DFT results

r2SCAN meta-GGA predicts that CsSiTe$_3$ (Cc, #9) has a ΔE$_f$ of -0.6 eV/atom.

r2SCAN meta-GGA predicts that Cu$_2$MgIn$_2$S$_5$ (C222$_1$, #20) has a ΔE$_f$ of -0.8 eV/atom.

r2SCAN meta-GGA predicts that Ag$_8$Mg$_3$Ga$_4$TaF$_{28}$ (P1, #1) has a ΔE$_f$ of -2.5 eV/atom.

r2SCAN meta-GGA gives La$_2$Ni (Pnma, #62) a ΔE$_f$ of -0.2 eV/atom.

r2SCAN meta-GGA gives monazite-type LaVO$_4$ a ΔE$_f$ of -3.3 eV/atom.

r2SCAN meta-GGA gives Ho$_3$RhO$_6$ (R-3, #148) a ΔE$_f$ of -3.2 eV/atom.

r2SCAN meta-GGA gives TaFe$_2$B$_2$ (I4/mmm, #139) a ΔE$_f$ of -0.4 eV/atom.

DFT-LDA predicts that cation-ordered wurtzite Zn$_3$WN$_4$ has a ΔE$_f$ of -0.5 eV/atom.